DFT results

monoclinic MnSbSe2I [#12], spins ferromagnetic by LDA → maximum atom-resolved spin moment 4.406 μ_B